Computed values

* the reaction Rh(cod)(Cp)* → Rh(cod)* + (Cp)* on Rh(211) precovered with 11.2 H per nm², 1.78 nm² cell, cod: 1,5-cyclooctadiene: harmonic transition-state theory on RPBE//rev-vdW-DF2 (remark: an adsorbate's ring lies on the surface, and has nearly left its metal; the barrier may be too high, as the path starts above the reactants' lowest state; may be too fast, as any rise to the separated fragments isn't counted; the reactant is unbound in this method, so this means little) log10(k1/s⁻¹), forward step, T = 200 °C -0.8, log10(k1/s⁻¹), forward step, T = 300 °C 1.5, log10(k1/s⁻¹), forward step, T = 400 °C 3.1
* decomposition of *HCOOH to *HCO and *OH on CO-modified Ru(10-15) (CO coverage 8.9 nm⁻²), slab cell with a surface area of 1.35 nm²: harmonic transition-state theory on r2SCAN+rVV10//rev-vdW-DF2 (remark: the same calculation in rev-vdW-DF2 missed its lab check on clean surfaces' barriers; the layer rearranges into a higher form than its reference, and a lower one may exist; the barrier may be too high, as the path starts above the reactants' lowest state; the search may have missed a lower arrangement of the layer) log10(k1/s⁻¹), forward step, T = 200 °C 1.6, log10(k1/s⁻¹), forward step, T = 300 °C 3.4, log10(k1/s⁻¹), forward step, T = 400 °C 4.7, base-10 logarithm of the per-site reverse rate constant in s⁻¹ at 300 °C and unit coverages -1.4
* reaction Ir(Cp)* → Ir(cyclo[CCHCHCHCH])* + H* on Ir(100): harmonic transition-state theory on r2SCAN+rVV10//rev-vdW-DF2 (remark: the same calculation in rev-vdW-DF2 missed its lab check on barriers) log10(k1/s⁻¹), forward step, T = 200 °C 0.2, log10(k1/s⁻¹), forward step, T = 300 °C 2.3, log10(k1/s⁻¹), forward step, T = 400 °C 3.7
* the reaction BH3* → BH2* + H* on Mo(110) precovered with 6.2 I per nm², 1.12 nm² cell: harmonic transition-state theory on rev-vdW-DF2 (remark: this method missed its lab check on clean surfaces' barriers) log10(k1/s⁻¹), forward step, T = 200 °C 12.4, log10(k1/s⁻¹), forward step, T = 300 °C 12.6, log10(k1/s⁻¹), forward step, T = 400 °C 12.6, base-10 logarithm of the per-site reverse rate constant in s⁻¹ at 300 °C and unit coverages 8.8
* reaction Ru(CO)₅* → Ru(CO)₄* + CO* on Al-terminated RuAl(100) precovered with 5.0 C₂H₅ per nm², slab cell with a surface area of 1.61 nm²: harmonic transition-state theory on RPBE//rev-vdW-DF2 (remark: may be too fast, as any rise to the separated fragments isn't counted; the reactant is unbound in this method, so this means little) log10(k1/s⁻¹), forward step, T = 200 °C -0.9, log10(k1/s⁻¹), forward step, T = 300 °C 1.5, log10(k1/s⁻¹), forward step, T = 400 °C 3.3